Simulation summary

Formula  Space group  System  experiment  Theory  Remark  Result
Pb3BeS4  P4/mmm  -  -  PBEsol  doubtful: the gap is so narrow that the bands may be crossed or inverted  theoretical direct gap E_g,dir 0.093 eV
C4H10N2O4  Pccn  +2% biaxial strain in the (010) plane  -  HISS  -  theoretical direct gap E_g,dir 7.919 eV
C14H18Cu2Cl4N2  C2/m  on the lattice of C14H18Au2Cl4N2  -  HISS  -  theoretical direct gap E_g,dir 1.971 eV
O4Pb2Ti  I4/mmm  -  -  DD-RSH-CAM  -  theoretical direct gap E_g,dir 2.940 eV
Ba2Cl2PTl  P-6m2  -  -  HSE06@PBE  -  theoretical direct gap E_g,dir 1.279 eV
Hf3S8Ti  R-3m  -  -  evGW0@r2SCAN  -  theoretical direct gap E_g,dir 1.863 eV
C8H10  Pbca  -  -  HSE06+D3  -  theoretical direct gap E_g,dir 7.088 eV
hexagonal O3W  P6/mmm  biaxial ε_∥ = -1%, (11-20) plane  unstrained O3W (P21/c): smallest direct gap = 3.5 eV (direct optical gap, photoelectrochemical)  LAK  -  theoretical direct gap E_g,dir 2.025 eV
SeZn  P6_3mc  uniaxial strain ε = -1.6% along [11-20]  SeZn (F-43m): band gap = 2.7 eV (p-type)  HISS  -  theoretical direct gap E_g,dir 2.906 eV
GaN3ScY  Imm2  -  -  GW (G0W0 from PBE)  -  theoretical direct gap E_g,dir 2.474 eV
AuInSnTe4  I-4  -  -  HSE06  -  theoretical direct gap E_g,dir 0.923 eV; directionally averaged hole effective mass (harmonic mean) 0.181 m_e
C7H5Br2NO2  P-1  uniaxial strain ∥ [010]: +2%, transverse dimensions constant  -  M05-2X  -  theoretical direct gap E_g,dir 6.494 eV
O3Rb2Sn2  R-3m  +1.2% shear, axes [1-100] and [0001]  -  PBE0@PBE  -  theoretical direct gap E_g,dir 2.331 eV
Cs2F2I4Pb  I4/mmm  -  -  optB86b-vdW  -  theoretical direct gap E_g,dir 0.466 eV
InGa3Al4N2As6  Cm  -  -  HSE06  -  theoretical direct gap E_g,dir 0.853 eV
Br  Cmce  -  -  HSE06+D3(BJ)  -  theoretical direct gap E_g,dir 2.393 eV
InO3Sn  P-31m  -  -  HSE06  -  theoretical direct gap E_g,dir 2.440 eV
O2Sn  Fd-3m  uniaxial strain ∥ [110]: -3.6%, transverse dimensions constant  O2Sn (P42/mnm): band gap = 3.6 eV (n-type)  HSE06  -  theoretical direct gap E_g,dir 3.822 eV; strain energy 12.83 meV/atom; uniaxial tensile stress (negative in compression) -7.471 GPa
BiO4Sc  Cmmm  biaxial ε_∥ = +0.5%, (010) plane  -  HSE06  -  theoretical direct gap E_g,dir 1.781 eV; median optical transition energy E_med 8.505 eV; strain energy 0.780 meV/atom; average in-plane normal stress (+ tensile, − compressive) 2.373 GPa
Cl6NiPb  R-3  -  -  HSE06  -  theoretical direct gap E_g,dir 1.589 eV
Sr3GeO  Pnma  +1.2% uniaxial strain along [010]  -  GW (G0W0 from r2SCAN)  doubtful: the k-mesh, or the interpolation on it, may be too coarse  theoretical direct gap E_g,dir 0.870 eV
LiScSeTe  R3m  -  -  SCAN+rVV10  -  theoretical direct gap E_g,dir 1.925 eV
BCdCl2CsO3Zn  R3  at 0.5 GPa  -  PBEsol0  -  theoretical direct gap E_g,dir 6.069 eV
Cd2K2SrTe4  C2/m  -2.4% (010) biaxial strain, out-of-plane dimension fixed  -  HSE06  -  theoretical direct gap E_g,dir 2.013 eV; strain energy 6.301 meV/atom; average in-plane normal stress (+ tensile, − compressive) -1.090 GPa
BeHg3S4  P-43m  +1.2% biaxial strain in the (001) plane  -  HSE06  -  theoretical direct gap E_g,dir 1.464 eV; directionally averaged hole effective mass (harmonic mean) 0.860 m_e; strain energy 1.400 meV/atom; average in-plane normal stress (+ tensile, − compressive) 0.840 GPa
KVN2  Fd-3m  on the lattice of RbVN2  -  LDA  -  theoretical direct gap E_g,dir 0.569 eV
C9H7N3OTe  P-1  -  -  LC-ωPBE  -  theoretical direct gap E_g,dir 8.445 eV
Ba3NbO9TaZn  P3m1  -  -  evGW0@r2SCAN  -  theoretical direct gap E_g,dir 5.269 eV
Ba2O7PbSi2  I4/mmm  at 10 GPa  -  HSE06  -  theoretical direct gap E_g,dir 4.291 eV
LaNaO8SSe  P3m1  at the lattice parameters of LaAgSeSO8  -  evGW@r2SCAN  -  theoretical direct gap E_g,dir 8.636 eV
Cd2HgSSe2  Imm2  -  -  r2SCAN  -  theoretical direct gap E_g,dir 0.547 eV
Ga2TaSbO8  Cmmm  -  -  r2SCAN  -  theoretical direct gap E_g,dir 2.345 eV